* rock-salt magnesium oxide, nearest-neighbor B(Mg)–H(i) pair, ground-state structure at each charge state q: HSE06 hybrid DFT (remark: not checked against measurements) lowest principal value of the elastic dipole (positive if it expands the crystal) (charge 0) 1.2 eV, middle principal value of the elastic dipole (positive if it expands the crystal) (charge 0) 1.2 eV, highest principal value of the elastic dipole (positive if it expands the crystal) (charge 0) 11.7 eV
* C54 titanium disilicide, nearest-neighbor B(Si)–V(Si) pair, at the energy minimum of the migration path: r2SCAN meta-GGA (remark: a rival form or path lies close; not checked against measurements) lowest principal value of the elastic dipole (positive if it expands the crystal) -6.8 eV, middle principal value of the elastic dipole (positive if it expands the crystal) -6.6 eV, highest principal value of the elastic dipole (positive if it expands the crystal) -0.4 eV
* sinoite (disilicon dinitride oxide), Ti(Si) defect, ground-state structure at each charge state q: HSE06 hybrid DFT (remark: the supercell may bias an open shell's anisotropy; not checked against measurements) lowest principal value of the elastic dipole (positive if it expands the crystal) (charge -1, Fermi level at the valence band top) 6.9 eV, middle principal value of the elastic dipole (positive if it expands the crystal) (charge -1, Fermi level at the valence band top) 13.2 eV, highest principal value of the elastic dipole (positive if it expands the crystal) (charge -1, Fermi level at the valence band top) 17.2 eV
* o-hafnium oxide (No. 29), N(O) defect, ground-state structure at each charge state q: r2SCAN meta-GGA (remark: not checked against measurements) lowest principal value of the elastic dipole (positive if it expands the crystal) (charge +1, Fermi level at the valence band top) 0.7 eV, middle principal value of the elastic dipole (positive if it expands the crystal) (charge +1, Fermi level at the valence band top) 8.1 eV, highest principal value of the elastic dipole (positive if it expands the crystal) (charge +1, Fermi level at the valence band top) 11.4 eV
* diamond cubic silicon, nearest-neighbor C(Si)–Sn(Si) pair, ground-state structure at each charge state q: HSE06 hybrid DFT lowest principal value of the elastic dipole (positive if it expands the crystal) (charge 0) -8.5 eV, middle principal value of the elastic dipole (positive if it expands the crystal) (charge 0) -8.5 eV, highest principal value of the elastic dipole (positive if it expands the crystal) (charge 0) -6.4 eV
* monoclinic gallium oxide, Zn(i) defect, at the energy minimum of the migration path: HSE06 hybrid DFT (remark: a rival form or path lies close; not checked against measurements) lowest principal value of the elastic dipole (positive if it expands the crystal) (charge +2, Fermi level at the valence band top) 10.4 eV, middle principal value of the elastic dipole (positive if it expands the crystal) (charge +2, Fermi level at the valence band top) 17.3 eV, highest principal value of the elastic dipole (positive if it expands the crystal) (charge +2, Fermi level at the valence band top) 22.7 eV
* rutile GeO2 (P42/mnm), F on O's site next to N on O's site, in its lowest form at each charge: HSE06 hybrid DFT (remark: not checked against measurements) lowest principal value of the elastic dipole (positive if it expands the crystal) (charge 0) 1.4 eV, middle principal value of the elastic dipole (positive if it expands the crystal) (charge 0) 6.2 eV, highest principal value of the elastic dipole (positive if it expands the crystal) (charge 0) 9.6 eV
* bixbyite In2O3 (Ia-3), As on O's site, in its lowest form at each charge: r2SCAN meta-GGA (remark: not checked against measurements) lowest principal value of the elastic dipole (positive if it expands the crystal) (charge +1, Fermi level at the valence band top) 11.2 eV, middle principal value of the elastic dipole (positive if it expands the crystal) (charge +1, Fermi level at the valence band top) 17.1 eV, highest principal value of the elastic dipole (positive if it expands the crystal) (charge +1, Fermi level at the valence band top) 29.2 eV
* wurtzite beryllium oxide, F(O) defect, ground-state structure at each charge state q: HSE06 hybrid DFT (remark: not checked against measurements) lowest principal value of the elastic dipole (positive if it expands the crystal) (charge -1, Fermi level at the valence band top) 8.7 eV, middle principal value of the elastic dipole (positive if it expands the crystal) (charge -1, Fermi level at the valence band top) 9.3 eV, highest principal value of the elastic dipole (positive if it expands the crystal) (charge -1, Fermi level at the valence band top) 20.5 eV
* diamond (carbon), nearest-neighbor N(C)–Si(C) pair, ground-state structure at each charge state q: HSE06 hybrid DFT lowest principal value of the elastic dipole (positive if it expands the crystal) (charge -1, Fermi level at the valence band top) 7.4 eV, middle principal value of the elastic dipole (positive if it expands the crystal) (charge -1, Fermi level at the valence band top) 25.5 eV, highest principal value of the elastic dipole (positive if it expands the crystal) (charge -1, Fermi level at the valence band top) 58.2 eV
* hexagonal gallium nitride, Si(Ga) defect, ground-state structure at each charge state q: r2SCAN meta-GGA (remark: not checked against measurements) lowest principal value of the elastic dipole (positive if it expands the crystal) (charge +1, Fermi level at the valence band top) -7.9 eV, middle principal value of the elastic dipole (positive if it expands the crystal) (charge +1, Fermi level at the valence band top) -4.9 eV, highest principal value of the elastic dipole (positive if it expands the crystal) (charge +1, Fermi level at the valence band top) -4.9 eV
* wurtzite ZnO (P63mc), vacancy of Zn, in its lowest form at each charge: HSE06 hybrid DFT (remark: not checked against measurements) lowest principal value of the elastic dipole (positive if it expands the crystal) (charge -1, Fermi level at the valence band top) 2.1 eV, middle principal value of the elastic dipole (positive if it expands the crystal) (charge -1, Fermi level at the valence band top) 2.8 eV, highest principal value of the elastic dipole (positive if it expands the crystal) (charge -1, Fermi level at the valence band top) 2.9 eV
* beta-silicon nitride, Mn(Si) defect, ground-state structure at each charge state q: DD-r²SCAN (remark: the supercell may bias an open shell's anisotropy; not checked against measurements) lowest principal value of the elastic dipole (positive if it expands the crystal) (charge -1, Fermi level at the valence band top) 7.7 eV, middle principal value of the elastic dipole (positive if it expands the crystal) (charge -1, Fermi level at the valence band top) 15.2 eV, highest principal value of the elastic dipole (positive if it expands the crystal) (charge -1, Fermi level at the valence band top) 16.6 eV
* hcp cobalt (No. 194), nearest-neighbor Mg(Co)–V(Co) pair, at the energy minimum of the migration path: RPBE (remark: a rival form or path lies close; this method missed its lab check) lowest principal value of the elastic dipole (positive if it expands the crystal) 0.3 eV, middle principal value of the elastic dipole (positive if it expands the crystal) 2.1 eV, highest principal value of the elastic dipole (positive if it expands the crystal) 6.3 eV
* monoclinic zirconia (No. 14), Te(O) defect, ground-state structure at each charge state q: r2SCAN meta-GGA (remark: the supercell may bias an open shell's anisotropy; not checked against measurements) lowest principal value of the elastic dipole (positive if it expands the crystal) (charge -1, Fermi level at the valence band top) 7.7 eV, middle principal value of the elastic dipole (positive if it expands the crystal) (charge -1, Fermi level at the valence band top) 19.2 eV, highest principal value of the elastic dipole (positive if it expands the crystal) (charge -1, Fermi level at the valence band top) 38.2 eV
* wurtzite aluminum nitride, K(Al) defect, ground-state structure at each charge state q: r2SCAN meta-GGA (remark: not checked against measurements) lowest principal value of the elastic dipole (positive if it expands the crystal) (charge -1, Fermi level at the valence band top) 12.3 eV, middle principal value of the elastic dipole (positive if it expands the crystal) (charge -1, Fermi level at the valence band top) 25.0 eV, highest principal value of the elastic dipole (positive if it expands the crystal) (charge -1, Fermi level at the valence band top) 26.9 eV
* 3C-silicon carbide (No. 216), nearest-neighbor B(C)–V(C) pair, ground-state structure at each charge state q: r2SCAN meta-GGA (remark: not checked against measurements) lowest principal value of the elastic dipole (positive if it expands the crystal) (charge 0) -0.7 eV, middle principal value of the elastic dipole (positive if it expands the crystal) (charge 0) 1.7 eV, highest principal value of the elastic dipole (positive if it expands the crystal) (charge 0) 14.0 eV
* rutile SnO2 (P42/mnm), Ga on Sn's site next to interstitial H, in its lowest form at each charge: HSE06 hybrid DFT (remark: not checked against measurements) lowest principal value of the elastic dipole (positive if it expands the crystal) (charge 0) -8.9 eV, middle principal value of the elastic dipole (positive if it expands the crystal) (charge 0) -6.3 eV, highest principal value of the elastic dipole (positive if it expands the crystal) (charge 0) 4.9 eV
* zircon-type hafnium silicate, nearest-neighbor V(O)–H(i) pair, ground-state structure at each charge state q: r2SCAN meta-GGA (remark: not checked against measurements) lowest principal value of the elastic dipole (positive if it expands the crystal) (charge -1, Fermi level at the valence band top) -8.8 eV, middle principal value of the elastic dipole (positive if it expands the crystal) (charge -1, Fermi level at the valence band top) -1.1 eV, highest principal value of the elastic dipole (positive if it expands the crystal) (charge -1, Fermi level at the valence band top) 5.8 eV
* hcp Ru (P63/mmc), Pt on Ru's site: RPBE (remark: the same calculation in PBEsol missed its lab check) lowest principal value of the elastic dipole (positive if it expands the crystal) 2.8 eV, middle principal value of the elastic dipole (positive if it expands the crystal) 2.8 eV, highest principal value of the elastic dipole (positive if it expands the crystal) 3.7 eV
* corundum (alumina), nearest-neighbor F(O)–N(O) pair, ground-state structure at each charge state q: r2SCAN meta-GGA (remark: the supercell may bias an open shell's anisotropy; not checked against measurements) lowest principal value of the elastic dipole (positive if it expands the crystal) (charge +1, Fermi level at the valence band top) -0.6 eV, middle principal value of the elastic dipole (positive if it expands the crystal) (charge +1, Fermi level at the valence band top) 6.6 eV, highest principal value of the elastic dipole (positive if it expands the crystal) (charge +1, Fermi level at the valence band top) 12.6 eV
* alpha-quartz silica (No. 154), Ir(i) defect, ground-state structure at each charge state q: r2SCAN meta-GGA (remark: the supercell may bias an open shell's anisotropy; not checked against measurements) lowest principal value of the elastic dipole (positive if it expands the crystal) (charge +1, Fermi level at the valence band top) 3.2 eV, middle principal value of the elastic dipole (positive if it expands the crystal) (charge +1, Fermi level at the valence band top) 4.3 eV, highest principal value of the elastic dipole (positive if it expands the crystal) (charge +1, Fermi level at the valence band top) 6.8 eV
* hexagonal lanthanum oxide (No. 164), nearest-neighbor Ge(La)–V(La) pair, ground-state structure at each charge state q: r2SCAN meta-GGA (remark: not checked against measurements) lowest principal value of the elastic dipole (positive if it expands the crystal) (charge -2, Fermi level at the valence band top) -7.6 eV, middle principal value of the elastic dipole (positive if it expands the crystal) (charge -2, Fermi level at the valence band top) -3.1 eV, highest principal value of the elastic dipole (positive if it expands the crystal) (charge -2, Fermi level at the valence band top) 1.1 eV
* IGZO (No. 10), S(O) defect, ordered-cation model, ground-state structure for each q: DD-r²SCAN (remark: not checked against measurements) lowest principal value of the elastic dipole (positive if it expands the crystal) (charge 0) 12.8 eV, middle principal value of the elastic dipole (positive if it expands the crystal) (charge 0) 13.3 eV, highest principal value of the elastic dipole (positive if it expands the crystal) (charge 0) 20.1 eV
* delta-titanium nitride, nearest-neighbor O(N)–V(N) pair, at the energy minimum of the migration path: RPBE (remark: a rival form or path lies close; not checked against measurements) lowest principal value of the elastic dipole (positive if it expands the crystal) 1.1 eV, middle principal value of the elastic dipole (positive if it expands the crystal) 1.3 eV, highest principal value of the elastic dipole (positive if it expands the crystal) 1.5 eV
* diamond-cubic germanium, nearest-neighbor F(i)–O(i) pair, ground-state structure at each charge state q: r2SCAN meta-GGA lowest principal value of the elastic dipole (positive if it expands the crystal) (charge -1, Fermi level at the valence band top) 2.9 eV, middle principal value of the elastic dipole (positive if it expands the crystal) (charge -1, Fermi level at the valence band top) 4.0 eV, highest principal value of the elastic dipole (positive if it expands the crystal) (charge -1, Fermi level at the valence band top) 15.6 eV
* rock-salt zirconium nitride (No. 225), nearest-neighbor P(N)–V(N) pair, at the energy minimum of the migration path: r2SCAN meta-GGA (remark: not checked against measurements) lowest principal value of the elastic dipole (positive if it expands the crystal) 17.4 eV, middle principal value of the elastic dipole (positive if it expands the crystal) 21.1 eV, highest principal value of the elastic dipole (positive if it expands the crystal) 21.1 eV
* bcc molybdenum, nearest-neighbor Al(Mo)–V(Mo) pair, at the energy minimum of the migration path: RPBE (remark: a rival form or path lies close; the same calculation in PBEsol missed its lab check) lowest principal value of the elastic dipole (positive if it expands the crystal) -11.2 eV, middle principal value of the elastic dipole (positive if it expands the crystal) -9.7 eV, highest principal value of the elastic dipole (positive if it expands the crystal) -9.7 eV
* CaF2-type cobalt disilicide, nearest-neighbor Ta(Co)–V(Co) pair, at the energy minimum of the migration path: RPBE (remark: not checked against measurements) lowest principal value of the elastic dipole (positive if it expands the crystal) 6.8 eV, middle principal value of the elastic dipole (positive if it expands the crystal) 10.9 eV, highest principal value of the elastic dipole (positive if it expands the crystal) 11.1 eV
* BN (F-43m), O on N's site next to interstitial H, in its lowest form at each charge: DD-r²SCAN (remark: the pair may not be bound; not checked against measurements) lowest principal value of the elastic dipole (positive if it expands the crystal) (charge +2, Fermi level at the valence band top) 5.0 eV, middle principal value of the elastic dipole (positive if it expands the crystal) (charge +2, Fermi level at the valence band top) 7.6 eV, highest principal value of the elastic dipole (positive if it expands the crystal) (charge +2, Fermi level at the valence band top) 25.2 eV
* CaF2 (Fm-3m), interstitial F, in its lowest form at each charge: DD-r²SCAN (remark: the supercell may bias an open shell's anisotropy; not checked against measurements) lowest principal value of the elastic dipole (positive if it expands the crystal) (charge 0) 1.0 eV, middle principal value of the elastic dipole (positive if it expands the crystal) (charge 0) 4.9 eV, highest principal value of the elastic dipole (positive if it expands the crystal) (charge 0) 4.9 eV
* ZrSiO4 (I41/amd), La on Zr's site, in its lowest form at each charge: DD-r²SCAN (remark: not checked against measurements) lowest principal value of the elastic dipole (positive if it expands the crystal) (charge -1, Fermi level at the valence band top) 25.8 eV, middle principal value of the elastic dipole (positive if it expands the crystal) (charge -1, Fermi level at the valence band top) 25.8 eV, highest principal value of the elastic dipole (positive if it expands the crystal) (charge -1, Fermi level at the valence band top) 27.5 eV